{"compound": "zinc-blende ZnSe", "space_group": "F-43m, cubic", "system": "Zn-site Ir (Ir_Zn), substituted fraction x = 1/16", "method": "OFR2", "remark": "doubtful: it includes the strain energy of another functional's geometry", "ΔE_sub [eV]": 3.68}
{"compound": "Nb-W-Mo compound Nb4W3Mo2", "space_group": "P-3m1, trigonal", "system": "(10-10) slab, t_film = 15.6 Å", "method": "r2SCAN", "work function Φ [eV]": 3.92}
{"compound": "Sc-Ir-Zn compound Sc4IrZn3", "space_group": "P4/mmm, tetragonal", "method": "r2SCAN+rVV10+SOC", "electronic density of states near the Fermi level (within about 0.4 eV) [states/eV per atom]": 0.560}
{"compound": "zircon-type HoVO4", "system": "(110) slab, t_film = 10.0 Å", "method": "PBEsol", "VBM depth below vacuum [eV]": 6.62}